1. HfZrNb2Se6Te2 [Pm]: DFT (LDA) (remark: doubtful: it includes the strain energy of another functional's geometry) energy relative to the composition-weighted average of HfNbSe₃Te and ZrNbSe₃Te in their Pm forms 2.327 meV per atom